Calculated properties

SrAu4P2 (space group R-3m, rhombohedral); PBEsol; theoretical electronic band gap 0.0 eV
lutetium tantalate (space group P-4m2, tetragonal), at 5 GPa; WC; theoretical electronic band gap 2.1 eV
Au3Ge (space group Fm-3m, cubic), at 10 GPa; r2SCAN; theoretical electronic band gap 0.0 eV
VSi3 (space group Pm-3n, cubic); PBE; theoretical electronic band gap 0.0 eV